Simulation summary

When ordered In₀.₆₂₅Ga₀.₃₇₅Te (space group P3m1) is calculated with r2SCAN+D3(BJ), the mean atomic volume is 33.8 Å³ per atom. We ran PET-OMat-S (machine-learned potential) on Al₄NPSb₂ (space group R3m) and found that its mean atomic volume is 22.1 Å³ per atom. We ran PBEsol on AgLiS (space group Cmcm) and found that its calculated lowest direct bandgap is 2.051 eV. We ran PET-OMAD-S (machine-learned potential) on Hg5S4Se (space group I-4m2) and found that its G_VRH is 13.64 GPa, its polycrystalline Young's modulus (Hill) is 37.84 GPa, its C11 is 80.76 GPa, its C12 is 35.72 GPa, its C13 is 51.37 GPa and its C33 is 64.66 GPa.